Simulation summary

Q: What does HISS give for Co2PdPt5 (space group I4/mmm, #139) (-1.2% uniaxial strain parallel to [001])?
A: The net spin moment is 0.9 Bohr magnetons per atom.

Task: estimate the DFT (PBEsol) result for CePdAs (space group P63/mmc).
Answer: net spin moment 0.3 Bohr magnetons per atom